Computed values

BaPbSn2O6 (P4/mmm); MACE-MPA-0 (machine-learned potential) (remark: without LO-TO splitting); highest zone-center phonon frequency 664 cm⁻¹